the reaction CoCp(CO)2* → CoCp(CO)* + CO* on Si-terminated CoSi2(111) precovered with 16.1 Si per nm², 1.49 nm² cell | harmonic transition-state theory on optB88-vdW//rev-vdW-DF2 (remark: the same calculation in rev-vdW-DF2 missed its lab check on clean surfaces' barriers; may be too fast, as any rise to the separated fragments isn't counted) | log10 k_f(200 °C) in s⁻¹ 4.9 | log10 k_f(300 °C) in s⁻¹ 6.5 | log10 k_f(400 °C) in s⁻¹ 7.5 | reactive sticking coefficient at 300 °C (log10) -3.6
one Ta adatom on freestanding perfect h-BN monolayer with the in-plane lattice expanded by 6% biaxially | HSE06+rVV10 on r²SCAN+rVV10 geometries (remark: not checked against measurements; assumes that the spin changes freely) | barrier to cross the sheet from its landing position 1.67 eV